First-principles data

* Al4Cu3Mn(110) [P4/mmm, No. 123], 6.2 Å thick layer: SevenNet-l3i5 (machine-learned potential) surface energy per unit area 1.33 J m-2
* Al4HfTi2(101) [I4/mmm, No. 139], 8.3 Å thick layer: PET-OMAD-S (machine-learned potential) surface energy per unit area 1.79 J m-2
* Cu3In2Pd4(010) [C2/m, No. 12], 4.0 Å thick layer: HISS (remark: doubtful: it includes the strain energy of another functional's geometry) surface energy per unit area 1.35 J m-2
* Au2Ca4Ge(10-11) [R-3m, No. 166], 12.9 Å thick layer: MACE-MPA-0 (machine-learned potential) surface energy per unit area 0.57 J m-2
* Ag2SeSiTe2(010) [Cmc21, No. 36], 11.1 Å thick layer: r2SCAN+D4 (remark: doubtful: it includes the strain energy of another functional's geometry) surface energy per unit area 0.28 J m-2
* Pd3Ag4 [Immm], (100) surface, 5.6 Å film: HSEsol (remark: doubtful: it includes the strain energy of another functional's geometry) surface energy per unit area 1.41 J m-2
* Au3Ca2Zn6(10-10) [P-62m, No. 189], 6.6 Å thick layer: HSE06 (remark: doubtful: it includes the strain energy of another functional's geometry) surface energy per unit area 0.93 J m-2
* NiPt2W(100) [I4/mmm, No. 139], 3.8 Å thick layer: GGA-PBEsol surface energy per unit area 2.69 J m-2
* iridium monoboride(100) [Cmcm, No. 63], 4.0 Å thick layer: GGA-PBEsol surface energy per unit area 2.67 J m-2
* BaGePRh2(100) [I4mm, No. 107], 6.0 Å thick layer: PET-OMat-S (machine-learned potential) surface energy per unit area 1.08 J m-2
* KAg3Te2 [C2/m], (110) surface, 13.0 Å film: r²SCAN surface energy per unit area 0.29 J m-2
* TiRuFeGe [F-43m], (110) surface, 4.2 Å film: r2SCAN+rVV10 (remark: doubtful) surface energy per unit area 2.32 J m-2
* ordered Mg0.4Cd0.2Zn0.4Se(100) [I-4m2, No. 119], 4.1 Å thick layer: r2SCAN+D4 surface energy per unit area 0.45 J m-2
* U2BiN2 [I4/mmm], (101) surface, 7.4 Å film: r²SCAN surface energy per unit area 1.09 J m-2
* AgAuIn4(101) [P4/mmm, No. 123], 3.8 Å thick layer: r²SCAN surface energy per unit area 0.56 J m-2
* Cl3TlZn(001) [C2/m, No. 12], 4.9 Å thick layer: GGA-PBEsol surface energy per unit area 0.05 J m-2
* BaCuSr2(11-20) [R-3m, No. 166], 6.5 Å thick layer: r2SCAN+SOC (remark: doubtful: it includes the strain energy of another functional's geometry) surface energy per unit area 0.47 J m-2
* InPtRhSc(100) [I-4m2, No. 119], 8.5 Å thick layer: GGA-PBEsol surface energy per unit area 1.64 J m-2
* Zr2TiGeO8 [Cmmm], (010) surface, 10.0 Å film: rigid-ion Morse (force field) surface energy per unit area 2.13 J m-2
* CdS [P42/mnm], (110) surface, 12.5 Å film: MACE-MPA-0 (machine-learned potential) surface energy per unit area 0.90 J m-2
* SbSrY(001) [I4/mmm, No. 139], 8.6 Å thick layer: LDA (remark: doubtful: it includes the strain energy of another functional's geometry) surface energy per unit area 0.54 J m-2
* CS3Y4(100) [I4/mmm, No. 139], 13.4 Å thick layer: GGA-PBEsol surface energy per unit area 0.74 J m-2
* NbWPd2Si2 [P21/m], (010) surface, 7.4 Å film: HSE06 (remark: doubtful: it includes the strain energy of another functional's geometry) surface energy per unit area 2.37 J m-2
* AlCaZn3(100) [I4mm, No. 107], 4.2 Å thick layer: GGA-PBEsol surface energy per unit area 1.00 J m-2
* MoO4Zr(100) [Cmmm, No. 65], 6.7 Å thick layer: MACE-MPA-0 (machine-learned potential) surface energy per unit area 0.73 J m-2
* chromium diphosphide(100) [C2/m, No. 12], 3.5 Å thick layer: GGA-PBEsol surface energy per unit area 1.63 J m-2
* CdPb2SnTe4(110) [P4mm, No. 99], 9.5 Å thick layer: r²SCAN surface energy per unit area 0.22 J m-2
* Mg6Pt2Ag [P-3m1], (10-10) surface, 11.9 Å film: HSE06 (remark: doubtful: it includes the strain energy of another functional's geometry) surface energy per unit area 1.09 J m-2
* Ag2Se3Si(010) [Cmc21, No. 36], 10.8 Å thick layer: r²SCAN surface energy per unit area 0.21 J m-2
* ScMnSi [P4/nmm], (100) surface, 3.7 Å film: r²SCAN (remark: doubtful: it includes the strain energy of another functional's geometry) surface energy per unit area 1.99 J m-2
* Ta7V6 [R-3m], (10-11) surface, 4.3 Å film: HSE12 (remark: doubtful: it includes the strain energy of another functional's geometry) surface energy per unit area 3.13 J m-2
* alpha′-Ag3In [Pm-3m], (311) surface, 5.0 Å film: r²SCAN surface energy per unit area 0.82 J m-2